Calculated properties

r2SCAN meta-GGA run on Pt3Cu4Sn [C2/m] finished: volume = 14.1 Å³/atom
DFT (PBEsol) run on rhombohedral TlAgMnSnI6 [R3] finished: volume = 35.8 Å³/atom
TM run on RuBi2 [C2/m] finished: volume = 24.6 Å³/atom
optB88-vdW run on Sr2HfSnO6 [C2/m] finished: volume = 13.8 Å³/atom